crystal & system & theory & remark & result \\
\hline
the reaction Al(CH3)2ClI* → Al(CH3)2Cl* + I* on Al-terminated Al3Ti(110) & - & harmonic transition-state theory on optB88-vdW//rev-vdW-DF2 & the same calculation in rev-vdW-DF2 missed its lab check on barriers & log10(k_1/s⁻¹), forward step, T = 200 °C 7.4; log10(k_1/s⁻¹), forward step, T = 300 °C 8.3; log10(k_1/s⁻¹), forward step, T = 400 °C 9.0 \\
SiCl2I* → SiCl2* + I* on Ni/Si-terminated NiSi(111) & - & harmonic transition-state theory on optB88-vdW//rev-vdW-DF2 & the same calculation in rev-vdW-DF2 missed its lab check on barriers & log10(k_1/s⁻¹), forward step, T = 200 °C 11.9; log10(k_1/s⁻¹), forward step, T = 300 °C 12.1; log10(k_1/s⁻¹), forward step, T = 400 °C 12.2; log10 of the backward rate constant in site⁻¹ s⁻¹ at 300 °C and unit coverages 6.4 \\
reaction Ni(EtCp)* → Ni(cyclo[C(CHCH3)CHCHCHCH])* + H* on Si-terminated NiSi2(111) & - & harmonic transition-state theory on RPBE//rev-vdW-DF2 & - & log10(k_1/s⁻¹), forward step, T = 200 °C 4.9; log10(k_1/s⁻¹), forward step, T = 300 °C 6.4; log10(k_1/s⁻¹), forward step, T = 400 °C 7.5 \\
dissociation of adsorbed CNC(CH3)NC into adsorbed CNC(CH2)NC and H on Rh(111) & - & harmonic transition-state theory on RPBE//rev-vdW-DF2 & - & log10(k_1/s⁻¹), forward step, T = 200 °C -7.2; log10(k_1/s⁻¹), forward step, T = 300 °C -3.9; log10(k_1/s⁻¹), forward step, T = 400 °C -1.5; log10 of the backward rate constant in site⁻¹ s⁻¹ at 300 °C and unit coverages 3.0 \\
the reaction H2* + Cl* → HCl* + H* on Si-terminated TaSi2(10-12) & - & harmonic transition-state theory on optB88-vdW//rev-vdW-DF2 & the same calculation in rev-vdW-DF2 missed its lab check on barriers & log10(k_f/s⁻¹) at 200 °C, per site at unit coverages -2.0; log10(k_f/s⁻¹) at 300 °C, per site at unit coverages -0.1; log10(k_f/s⁻¹) at 400 °C, per site at unit coverages 1.3; log10 of the backward rate constant in site⁻¹ s⁻¹ at 300 °C and unit coverages 9.2 \\
CHCC(a) → CCC(a) + H(a) on the Al-terminated (001) face of θ-CuAl2 & - & harmonic transition-state theory on RPBE//rev-vdW-DF2 & the surface itself rearranges & log10(k_1/s⁻¹), forward step, T = 200 °C -6.9; log10(k_1/s⁻¹), forward step, T = 300 °C -3.4; log10(k_1/s⁻¹), forward step, T = 400 °C -0.9; log10 of the backward rate constant in site⁻¹ s⁻¹ at 300 °C and unit coverages 3.9 \\
SiClF* ⟶ SiCl* + F* at the Si-terminated (011) facet of IrSi (lattice constants b < a < c) & - & harmonic transition-state theory on r2SCAN+rVV10//rev-vdW-DF2 & the same calculation in rev-vdW-DF2 missed its lab check on barriers & log10(k_1/s⁻¹), forward step, T = 200 °C 7.6; log10(k_1/s⁻¹), forward step, T = 300 °C 8.5; log10(k_1/s⁻¹), forward step, T = 400 °C 9.1; log10 of the backward rate constant in site⁻¹ s⁻¹ at 300 °C and unit coverages 9.0 \\
Ir(PF3)2* fragmentation step giving Ir(PF3)* + PF3* on an IrAl(110) slab with an Al/Ir mixed termination & - & harmonic transition-state theory on rev-vdW-DF2 & this method missed its lab check on barriers; an earlier saddle may be higher & log10(k_1/s⁻¹), forward step, T = 200 °C -0.8; log10(k_1/s⁻¹), forward step, T = 300 °C 1.5; log10(k_1/s⁻¹), forward step, T = 400 °C 3.1; log10 of the backward rate constant in site⁻¹ s⁻¹ at 300 °C and unit coverages 2.2 \\
reaction of MoBr* with H* forming Mo* and HBr* on Mo(111) & - & harmonic transition-state theory on r2SCAN+rVV10//rev-vdW-DF2 & the same calculation in rev-vdW-DF2 missed its lab check on barriers; probably too high; no saddle, and the path may rise further & log10(k_f/s⁻¹) at 200 °C, per site at unit coverages -16.2; log10(k_f/s⁻¹) at 300 °C, per site at unit coverages -10.9; log10(k_f/s⁻¹) at 400 °C, per site at unit coverages -7.1 \\
reaction SiC* → C* + Si* on Si-terminated tetragonal WSi2(112) & - & harmonic transition-state theory on r2SCAN+rVV10//rev-vdW-DF2 & the same calculation in rev-vdW-DF2 missed its lab check on barriers; the surface itself rearranges & log10(k_1/s⁻¹), forward step, T = 200 °C 0.1; log10(k_1/s⁻¹), forward step, T = 300 °C 2.3; log10(k_1/s⁻¹), forward step, T = 400 °C 3.9; log10 of the backward rate constant in site⁻¹ s⁻¹ at 300 °C and unit coverages 9.0 \\
Al(CH3O)Cl2(a) → Al(CH3O)Cl(a) + Cl(a) on the Al-terminated (110) face of Al3Ta & - & harmonic transition-state theory on optB88-vdW//rev-vdW-DF2 & the same calculation in rev-vdW-DF2 missed its lab check on barriers & log10(k_1/s⁻¹), forward step, T = 200 °C 7.1; log10(k_1/s⁻¹), forward step, T = 300 °C 8.1; log10(k_1/s⁻¹), forward step, T = 400 °C 8.9; log10 of the backward rate constant in site⁻¹ s⁻¹ at 300 °C and unit coverages 13.0; base-10 logarithm of the reactive sticking coefficient at 300 °C 0.0 \\
surface reaction CH2CH(a) → C2H2(a) + H(a) on the Si termination of hexagonal MoSi2(10-11) & - & harmonic transition-state theory on r2SCAN+rVV10//rev-vdW-DF2 & the same calculation in rev-vdW-DF2 missed its lab check on barriers; the saddle has no imaginary mode on a rigid slab; the barrier may be too low, as DFT didn't follow the whole path & log10(k_1/s⁻¹), forward step, T = 200 °C 4.8; log10(k_1/s⁻¹), forward step, T = 300 °C 6.3; log10(k_1/s⁻¹), forward step, T = 400 °C 7.3; log10 of the backward rate constant in site⁻¹ s⁻¹ at 300 °C and unit coverages 3.4 \\
the reaction Hacac* → acac* + H* on Co/Si-terminated CoSi(100) & Hacac: acetylacetone (enol), acac: acetylacetonate & harmonic transition-state theory on optB88-vdW//rev-vdW-DF2 & the same calculation in rev-vdW-DF2 missed its lab check on barriers & log10(k_1/s⁻¹), forward step, T = 200 °C 8.0; log10(k_1/s⁻¹), forward step, T = 300 °C 8.9; log10(k_1/s⁻¹), forward step, T = 400 °C 9.6; log10 of the backward rate constant in site⁻¹ s⁻¹ at 300 °C and unit coverages 5.2; base-10 logarithm of the reactive sticking coefficient at 300 °C 0.0 \\
reaction of adsorbed NH3 with adsorbed F to produce adsorbed NH2 and HF on the Mo/N-terminated (001) surface of β-Mo2N & - & harmonic transition-state theory on optB88-vdW//rev-vdW-DF2 & the same calculation in rev-vdW-DF2 missed its lab check on barriers; the program warned about an electronic state; a lower minimum lies just before the saddle & log10(k_f/s⁻¹) at 200 °C, per site at unit coverages -1.2; log10(k_f/s⁻¹) at 300 °C, per site at unit coverages 1.1; log10(k_f/s⁻¹) at 400 °C, per site at unit coverages 2.7 \\
dissociation of adsorbed CH3N(CH2)NH2 into adsorbed CH2N(CH2)NH2 and H on Cu(111) & - & harmonic transition-state theory on rev-vdW-DF2 & this method missed its lab check on barriers & log10(k_1/s⁻¹), forward step, T = 200 °C 5.6; log10(k_1/s⁻¹), forward step, T = 300 °C 7.2; log10(k_1/s⁻¹), forward step, T = 400 °C 8.3; log10 of the backward rate constant in site⁻¹ s⁻¹ at 300 °C and unit coverages 10.3 \\
chlorine transfer from adsorbed SiCl2N(C(CH3)(NCH3))(CH3) to the Ru/Si-terminated CsCl-type RuSi(110) surface leaving adsorbed SiClN(C(CH3)(NCH3))(CH3) & - & harmonic transition-state theory on RPBE//rev-vdW-DF2 & - & log10(k_1/s⁻¹), forward step, T = 200 °C -0.3; log10(k_1/s⁻¹), forward step, T = 300 °C 1.8; log10(k_1/s⁻¹), forward step, T = 400 °C 3.3; log10 of the backward rate constant in site⁻¹ s⁻¹ at 300 °C and unit coverages 3.1 \\
the reaction SiOC(CH3)(CHC(CH3)(O))* → acac* + Si* on Ir(111) & acac: acetylacetonate & harmonic transition-state theory on optB88-vdW//rev-vdW-DF2 & the same calculation in rev-vdW-DF2 missed its lab check on barriers & log10(k_1/s⁻¹), forward step, T = 200 °C 6.5; log10(k_1/s⁻¹), forward step, T = 300 °C 7.6; log10(k_1/s⁻¹), forward step, T = 400 °C 8.4; log10 of the backward rate constant in site⁻¹ s⁻¹ at 300 °C and unit coverages 10.0 \\
dissociation of adsorbed W(CH3)6 into adsorbed W(CH2)(CH3)5 and H on W(110) & - & harmonic transition-state theory on RPBE//rev-vdW-DF2 & a reactant or product has no intact minimum; the reactant is unbound in this method, so this means little & log10(k_1/s⁻¹), forward step, T = 200 °C 7.5; log10(k_1/s⁻¹), forward step, T = 300 °C 8.3; log10(k_1/s⁻¹), forward step, T = 400 °C 9.0 \\
surface reaction CCN_ads → CN_ads + C_ads at the Si-terminated (110) surface of Mo3Si & - & harmonic transition-state theory on RPBE//rev-vdW-DF2 & - & log10(k_1/s⁻¹), forward step, T = 200 °C -1.7; log10(k_1/s⁻¹), forward step, T = 300 °C 1.0; log10(k_1/s⁻¹), forward step, T = 400 °C 2.9; log10 of the backward rate constant in site⁻¹ s⁻¹ at 300 °C and unit coverages 9.4 \\
reaction Ru(acac)3* → Ru(CH3C(O)CC(CH3)O)(acac)2* + H* on Al-terminated RuAl(100) & acac: acetylacetonate & harmonic transition-state theory on rev-vdW-DF2 & this method missed its lab check on barriers; a much lower path may exist & log10(k_1/s⁻¹), forward step, T = 200 °C -7.6; log10(k_1/s⁻¹), forward step, T = 300 °C -4.4; log10(k_1/s⁻¹), forward step, T = 400 °C -2.1; base-10 logarithm of the reactive sticking coefficient at 300 °C 0.0 \\
the reaction Co(tmeda)* → Co* + tmeda* on Si-terminated CoSi2(111) precovered with 16.1 Si per nm² & 1.12 nm² cell, tmeda: tetramethylethylenediamine & harmonic transition-state theory on optB88-vdW//rev-vdW-DF2 & the same calculation in rev-vdW-DF2 missed its lab check on clean surfaces' barriers & log10(k_1/s⁻¹), forward step, T = 200 °C 4.5; log10(k_1/s⁻¹), forward step, T = 300 °C 6.3; log10(k_1/s⁻¹), forward step, T = 400 °C 7.5; log10 of the backward rate constant in site⁻¹ s⁻¹ at 300 °C and unit coverages 12.9 \\
C2H6(a) → C2H5(a) + H(a) on the Si-terminated (10-12) face of NbSi2 & - & harmonic transition-state theory on optB88-vdW//rev-vdW-DF2 & the same calculation in rev-vdW-DF2 missed its lab check on barriers & log10(k_1/s⁻¹), forward step, T = 200 °C -0.2; log10(k_1/s⁻¹), forward step, T = 300 °C 1.7; log10(k_1/s⁻¹), forward step, T = 400 °C 3.0; log10 of the backward rate constant in site⁻¹ s⁻¹ at 300 °C and unit coverages 0.3; base-10 logarithm of the reactive sticking coefficient at 300 °C -9.9 \\
the reaction cyclo[C(CH2CH3)(O)CHCHCHCH]* → cyclo[C(CH2CH3)(O)CCHCHCH]* + H* on Ru(10-15) & - & harmonic transition-state theory on rev-vdW-DF2 & this method missed its lab check on barriers & log10(k_1/s⁻¹), forward step, T = 200 °C 9.2; log10(k_1/s⁻¹), forward step, T = 300 °C 9.8; log10(k_1/s⁻¹), forward step, T = 400 °C 10.3; log10 of the backward rate constant in site⁻¹ s⁻¹ at 300 °C and unit coverages 7.3 \\
reaction SiI* + H* → HI* + Si* on Si-terminated Mo5Si3(110) & - & harmonic transition-state theory on RPBE//rev-vdW-DF2 & - & log10(k_f/s⁻¹) at 200 °C, per site at unit coverages -6.3; log10(k_f/s⁻¹) at 300 °C, per site at unit coverages -2.9; log10(k_f/s⁻¹) at 400 °C, per site at unit coverages -0.4; log10 of the backward rate constant in site⁻¹ s⁻¹ at 300 °C and unit coverages 11.9 \\
SiH3CH3* dissociation into CH3* + SiH3* on ScSi(010) with a mixed Sc/Si termination (c < a < b) & - & harmonic transition-state theory on r2SCAN+rVV10//rev-vdW-DF2 & the same calculation in rev-vdW-DF2 missed its lab check on barriers & log10(k_1/s⁻¹), forward step, T = 200 °C 6.7; log10(k_1/s⁻¹), forward step, T = 300 °C 7.9; log10(k_1/s⁻¹), forward step, T = 400 °C 8.7; base-10 logarithm of the reactive sticking coefficient at 300 °C 0.0 \\
the reaction Al(N(CH3)2)Cl* → Al(N(CH3)2)* + Cl* on Al/Ni-terminated NiAl(110) & - & harmonic transition-state theory on RPBE//rev-vdW-DF2 & - & log10(k_1/s⁻¹), forward step, T = 200 °C 5.3; log10(k_1/s⁻¹), forward step, T = 300 °C 6.8; log10(k_1/s⁻¹), forward step, T = 400 °C 7.9; log10 of the backward rate constant in site⁻¹ s⁻¹ at 300 °C and unit coverages 12.4 \\
dissociation of adsorbed CH2N into adsorbed HCN and H on Co(0001) & - & harmonic transition-state theory on rev-vdW-DF2 & this method missed its lab check on barriers & log10(k_1/s⁻¹), forward step, T = 200 °C 6.0; log10(k_1/s⁻¹), forward step, T = 300 °C 7.3; log10(k_1/s⁻¹), forward step, T = 400 °C 8.2; log10 of the backward rate constant in site⁻¹ s⁻¹ at 300 °C and unit coverages 4.3 \\
dissociation of adsorbed NHN into adsorbed N2 and H on Ni(111) & - & harmonic transition-state theory on rev-vdW-DF2 & this method missed its lab check on barriers & log10(k_1/s⁻¹), forward step, T = 200 °C 7.2; log10(k_1/s⁻¹), forward step, T = 300 °C 8.3; log10(k_1/s⁻¹), forward step, T = 400 °C 9.0; log10 of the backward rate constant in site⁻¹ s⁻¹ at 300 °C and unit coverages -2.4 \\
the reaction SiClF* → SiF* + Cl* on Si-terminated C54-TiSi2(111) & - & harmonic transition-state theory on r2SCAN+rVV10//rev-vdW-DF2 & the same calculation in rev-vdW-DF2 missed its lab check on barriers; the saddle has no imaginary mode on a rigid slab; the surface itself rearranges & log10(k_1/s⁻¹), forward step, T = 200 °C 5.6; log10(k_1/s⁻¹), forward step, T = 300 °C 6.7; log10(k_1/s⁻¹), forward step, T = 400 °C 7.5; log10 of the backward rate constant in site⁻¹ s⁻¹ at 300 °C and unit coverages 9.8 \\
reaction Ni(dmap)2* → Ni(dmap)* + dmap* on Ni-terminated δ-Ni2Si(100) (axes b < a < c) & dmap: 1-dimethylamino-2-propoxide & harmonic transition-state theory on rev-vdW-DF2 & this method missed its lab check on barriers; DFT didn't follow the whole path & log10(k_1/s⁻¹), forward step, T = 200 °C 9.4; log10(k_1/s⁻¹), forward step, T = 300 °C 10.1; log10(k_1/s⁻¹), forward step, T = 400 °C 10.6; log10 of the backward rate constant in site⁻¹ s⁻¹ at 300 °C and unit coverages -5.5; base-10 logarithm of the reactive sticking coefficient at 300 °C 0.0 \\
conversion of Ti(CH3CH(CH3)O)(NH) + H to Ti(NH) + CH3CH(CH3)OH (all species adsorbed) on the N/Ti termination of TiN(100) & - & harmonic transition-state theory on optB88-vdW//rev-vdW-DF2 & the same calculation in rev-vdW-DF2 missed its lab check on barriers; the saddle is only one stage's, and another may be higher; DFT didn't follow the whole path & log10(k_f/s⁻¹) at 200 °C, per site at unit coverages -10.6; log10(k_f/s⁻¹) at 300 °C, per site at unit coverages -6.3; log10(k_f/s⁻¹) at 400 °C, per site at unit coverages -3.3; log10 of the backward rate constant in site⁻¹ s⁻¹ at 300 °C and unit coverages 11.3 \\
the reaction CH2NH* → CH2N* + H* on Si-terminated PtSi(011) (axes b < a < c) & - & harmonic transition-state theory on r2SCAN+rVV10//rev-vdW-DF2 & the same calculation in rev-vdW-DF2 missed its lab check on barriers & log10(k_1/s⁻¹), forward step, T = 200 °C -1.9; log10(k_1/s⁻¹), forward step, T = 300 °C 0.9; log10(k_1/s⁻¹), forward step, T = 400 °C 2.8; log10 of the backward rate constant in site⁻¹ s⁻¹ at 300 °C and unit coverages 0.7; base-10 logarithm of the reactive sticking coefficient at 300 °C 0.0 \\